{"compound": "BaCrO4 (001) surface", "space_group": "Cmcm", "system": "15.9-Å-thick slab", "method": "optB88-vdW", "ionization potential [eV]": 6.83}
{"compound": "ordered Rb0.4Na0.6Br (010) surface", "space_group": "C2/m", "system": "6.7-Å-thick slab", "method": "LDA", "ionization potential [eV]": 5.25}
{"compound": "Br2Cl4K2S (101) surface", "space_group": "I4/m", "system": "17.0-Å-thick slab", "method": "r2SCAN", "ionization potential [eV]": 6.49}
{"compound": "orthorhombic PdS2", "space_group": "Pbca", "system": "two-dimensional structure, layer number N = 1", "method": "r2SCAN", "ionization potential [eV]": 5.72}
{"compound": "LuO3V perovskite (100) surface", "system": "11.1-Å-thick slab", "method": "HSE06", "ionization potential [eV]": 4.91}
{"compound": "half-Heusler NiSbSc (110) surface", "system": "6.4-Å-thick slab", "method": "HSE06", "remark": "doubtful: the run may have ended in a false, metastable or unconverged electronic or spin state", "ionization potential [eV]": 3.98}
{"compound": "Al2Mg2Se5", "space_group": "P-3m1", "system": "two-dimensional structure, 2-layer-thick film", "method": "HSE06+D3", "ionization potential [eV]": 5.47}
{"compound": "AuRbS2 (100) surface", "space_group": "Cmcm", "system": "14.2-Å-thick slab", "method": "r2SCAN", "ionization potential [eV]": 4.45}